r2SCAN predicts that CaZnSn (#216) has a formation energy of -0.5 eV per atom.
rVV10 predicts that Bi3InSe6 (#160) has a formation energy of -0.4 eV per atom.
PET-OMat-S (machine-learned potential) predicts that YCuMnGe2 (#119) has a formation energy of -0.5 eV per atom.
SevenNet-l3i5 (machine-learned potential) gives Ti2SiSb3 (#115) a formation energy of -0.4 eV per atom.